Computed values

gas-phase dissociation AsMe2Ph → AsMe2 + Ph
functional: B2GP-PLYP-D3(BJ)//ωB97X-D3(BJ)
remark: not checked against measurements
D_0: 3.27 eV

low-density amorphous InGaZnO$_{4}$ (5.24 g/cm³), O atom (neighbours Ga at 1.85 Å (which has 3 O), Ga at 1.91 Å (4 O), In at 2.40 Å (5 O); 2.74 Å from the defect) at an O vacancy holding one H (charge 0; as H on metal; the missing O was bonded to 2 Ga and 1 Zn; nearest metals Ga at 1.7 Å, Ga at 1.8 Å, Zn at 3.1 Å, Zn at 3.4 Å and In at 3.8 Å)
functional: LAK on r2SCAN geometries
remark: not checked against measurements; a learned potential made the glass; this form is never the stable one in HSE06
¹⁷O isotropic hfcc: -51.3 MHz
principal ¹⁷O HFCC (smallest in magnitude): -38.6 MHz
¹⁷O hyperfine tensor eigenvalue of second-largest magnitude: -38.8 MHz
largest-magnitude ¹⁷O A-tensor principal component: -76.5 MHz

SiO2 on relaxed Si0.25Ge0.75(001), Si atom (bonded to 2 O at 1.62 to 1.65 Å, 1 Si at 2.37 Å and 1 Ge at 2.46 Å; 1.0 Å into the Si0.25Ge0.75 from the interface) in a stack
functional: HSE06 ΔSCF
remark: atoms' shifts narrowly missed their lab check; one small model of the interface; the alloy is an ordered stand-in; the frozen core made Si's shifts 12% too large in test molecules
Si 2p binding energy shift relative to the average inside the Si$_{0.25}$Ge$_{0.75}$ layer: 1.90 eV

Si$_{0.75}$Ge$_{0.25}$(001) 2×1 surface with spectator H adatoms away from the reaction site, reaction SiHCl3(g) → SiHCl2* + Cl* (dissociative adsorption) at the two atoms of one dimer (bare Si and bare Si), 2.41 nm² cell
functional: r2SCAN+rVV10
remark: not checked against measurements; one random arrangement of the alloy
reactant adsorption energy (negative if bound): -0.35 eV
energy of the product relative to the separated reactants: -2.44 eV

aqueous cleavage of the B-O bond of B(OH)2-OPO(OH)2 (a cluster model of borophosphosilicate glass) by water, 3 further explicit waters, in pure water, associative path
functional: ωB97M-V/C-PCM//B3LYP-D4
remark: this method missed its lab check
Gibbs free energy of the reactant complex relative to the separated reactants at 25 °C: -9.8 kJ/mol
activation free energy from the separated reactants to the first transition state (B–O bond formation) at 25 °C: 16.9 kJ/mol
Gibbs free energy of the first intermediate (adduct) relative to the separated reactants at 25 °C: 10.1 kJ/mol
Gibbs energy ΔG of the 2nd intermediate (addition complex) relative to the infinitely separated reactants at 25 °C: 10.6 kJ/mol
ΔG(TS3, B–O cleavage) vs. separated reactants at 25 °C: 8.9 kJ/mol
product-complex free energy at 25 °C, referenced to the free reactants: -25.1 kJ/mol

amorphous SiO2 with 4.1 OH per nm², reaction O-H* + Ru(EtCp)(dmpd) → O-Ru(EtCp)* + Hdmpd (Ru(EtCp)(dmpd) = (2,4-dimethylpentadienyl)(ethylcyclopentadienyl)ruthenium) at a full inhibitor layer of bis(dimethylamino)dimethylsilane (bound by SiMe2(NMe2)2 + H* → SiC4H12N* + C2H7N; 2.1 per nm²), less one molecule per cell,, 1.45 nm² cell, gas at 10 Pa
functional: transition-state theory on r2SCAN+rVV10
remark: not checked against measurements; from a constrained structure, not a true saddle; one patch of a glass that a learned potential made; the reference layer relaxed to a lower form; the slab has a lower form; with estimated vibrations
Arrhenius parameter E$_{a}$ for the rate constant from the adsorbed state at 250 °C: 1.13 eV
log10 of the frequency factor for reaction of the adsorbed molecule in s⁻¹ at 250 °C: 13.4
log10[k(250 °C)/s⁻¹] for the adsorbed precursor state reacting: 2.5
log10 of the backward rate constant (s⁻¹) at 250 °C: 11.5
lg of the reactive collision probability at the surface at 250 °C: -10.1

C solute at the fcc Cu Σ3 (112)[1$\bar{1}$0] STGB, interstitial, 1.6 solute atoms per nm²
functional: r2SCAN + Landauer transport
remark: this method missed its lab check on pure metals' clean boundaries; may not be converged
added area-specific resistance vs. the undoped boundary: 0.185 fΩ m²
area-specific resistance: 0.290 fΩ m²
average electron reflection coefficient: 24.6 %
area-normalised Landauer conductance, G/A: 0.8492 ×10¹⁵ S/m²

an extra Ru atom in silicon-rich hydrogenated amorphous silicon nitride (SiN:H) with 13% H, charge +1, Fermi level at mid-gap, mean over cells' lowest sites
functional: DFT (r2SCAN)
remark: not checked against measurements; the glass is a bond-switching model
solution energy referenced to bulk Ru: 1.54 eV
solution energy relative to an isolated Ru atom: -4.73 eV

gas-phase dissociation CH2FCH=CH2 → C2H3 + CH2F, parent molecule: 3-fluoropropene
functional: ωB97M-V//ωB97X-D3(BJ)
remark: not checked against measurements
D_0: 4.35 eV

bare Ru(0001), ordered monolayer of the carboxylic acid C13H26O2 (R-COOH → RCOO* + ½ H2, R = dodecyl), 5.29 molecules per nm², 1 per cell
functional: rev-vdW-DF2
remark: not checked against measurements
reaction energy per molecule relative to the uncoated surface and gas-phase molecules (negative = favorable): -2.20 eV
ΔE$_{rxn}$ per unit area (vs uncoated surface + gas, negative if exothermic): -11.6 eV/nm²
φ (uncoated substrate): 5.35 eV

baddeleyite (zirconium dioxide), Re replacing Zr, net spin 0 μB at charge -3 and 1 μB at charge -4, in a metastable form at charge -3
functional: DD-r2SCAN
remark: one charge is never the lowest (negative U); a lower electronic state was found
configuration-coordinate difference ΔQ between the q = -3 and q = -4 equilibrium geometries: 2.50 amu^½ Å
maximum atomic displacement between charge states -3 and -4: 0.18 Å

anatase TiO$_{2}$(101) after fluorination to 10.3 F nm⁻², ligand transfer F* + SiCl2(CH3)2 → Cl* + SiFCl(CH3)2, which hands Cl to a top Ti atom (originally bonded to 4 O and 2 F), 1.16 nm² cell
functional: r2SCAN+rVV10
remark: not checked against measurements
reactant adsorption energy before reaction (negative means binding): -0.37 eV
reaction energy ΔE = E(separated products) − E(separated reactants): -0.26 eV
reaction energy from the separated reactants to the adsorbed products, before desorption: 0.12 eV